With r2SCAN, we obtain for Ir on Si's site in β-Si3N4 (P63/m) (remark: the spin is unsure) a m_loc(Ir), q = +2, PAW-sphere projection of 0.29 μ_B, a m_loc(Ir), q = 0, PAW-sphere projection of 0.56 μ_B, a m_loc(Ir), q = -3, PAW-sphere projection of 0.49 μ_B and a m_loc(Ir), q = -4, PAW-sphere projection of 0.16 μ_B.